HSE06 gives NaAlGe3O8 (space group R-3m) a Young's modulus in HSE06 of 245 GPa, a shear modulus in HSE06 of 100 GPa, a bulk modulus in HSE06 of 145 GPa and a Young's modulus over density of 50.6 GPa cm³/g.